Simulation summary

When a sheet of LaH2I [R-3m] (1 layer) is calculated with r²SCAN+D3(BJ), the conduction band minimum below the vacuum level is 3.74 eV.

We ran HSE06 on ordered Ga$_{0.6}$Al$_{0.4}$P$_{0.2}$Sb$_{0.8}$ (11$\bar{2}$0) [R3m] (d$_{slab}$ = 4.2 Å) and found that its conduction band minimum below the vacuum level is 3.59 eV.

We ran LDA on Li$_2$PbO$_3$ (010) [C2/c] (d$_{slab}$ = 13.9 Å) and found that its conduction band minimum below the vacuum level is 4.55 eV.

We ran LDA on a two-dimensional crystal of CdI$_2$ [P$\bar{3}$m1] (4 ML) and found that its conduction band minimum below the vacuum level is 4.27 eV.

We ran r²SCAN+D3(BJ) on a two-dimensional crystal of WMo$_2$SSe$_5$ [Cm] (2 ML) (remark: doubtful) and found that its conduction band minimum below the vacuum level is 4.26 eV.

When the (101) surface of K2MnCl4Br2 [I4/mmm] (11.3 Å film) is calculated with HSE06, the conduction band minimum below the vacuum level is 5.68 eV.

When Li$_2$AgAsS$_4$ (100) [I$\bar{4}$2m] (d$_{slab}$ = 11.1 Å) is calculated with r²SCAN, the conduction band minimum below the vacuum level is 4.59 eV.

We ran MGGAC on a thin (001)-oriented layer of SrCo$_4$Ge$_6$ (thickness t ≈ 8 Å (ordered-cell indices)) and found that its conduction band minimum below the vacuum level is 4.56 eV.